DFT results

formula; space group; case; theory; remark; result
intermetallic Ir3Au; I4/mmm, no. 139; -; DFT (PBEsol); -; density of electronic states g(E) within roughly 0.2 eV on either side of the Fermi level 1.082 states/eV per atom
TaPd3; Pmmn; on the lattice of TaNi3; HSE06 hybrid DFT; -; density of electronic states g(E) within roughly 0.2 eV on either side of the Fermi level 0.318 states/eV per atom
SnSi5C2; Pmm2, no. 25; +3.6% shear strain between [010] and [100]; HSE06 hybrid DFT; -; density of electronic states g(E) within roughly 0.2 eV on either side of the Fermi level 0.203 states/eV per atom
cadmium mercury zinc telluride (CdHg2ZnTe4); R3m, no. 160; on the lattice of PbHg2ZnTe4; DFT-LDA; -; density of electronic states g(E) within roughly 0.2 eV on either side of the Fermi level 0.533 states/eV per atom
intermetallic FeIn4; Im-3m, no. 229; -; PBEsol+SOC; -; density of electronic states g(E) within roughly 0.2 eV on either side of the Fermi level 0.964 states/eV per atom
Co4LiIn3; P4/mmm; -; r2SCAN meta-GGA; -; "density of electronic states g(E) within roughly 0.2 eV on either side of the Fermi level 0.526 states/eV per atom; spin polarization near the Fermi level -33.85 %; Hill shear modulus 52.62 GPa; VRH Young's modulus 135.8 GPa; stiffness matrix element C11 142.3 GPa; stiffness matrix element C12 92.42 GPa"
1T-VTe2; -; +1% uniaxial strain along [0001]; rev-vdW-DF2+SOC; -; "density of electronic states g(E) within roughly 0.2 eV on either side of the Fermi level 0.735 states/eV per atom; largest local spin magnetic moment μ_spin 0.796 μB; largest magnitude of the atomic orbital moment μ_L 0.011 μB"
intermetallic AuCuIn2Pb4; P3m1, no. 156; on the lattice of AuCuIn2Sn4; DFT-LDA; doubtful; density of electronic states g(E) within roughly 0.2 eV on either side of the Fermi level 0.368 states/eV per atom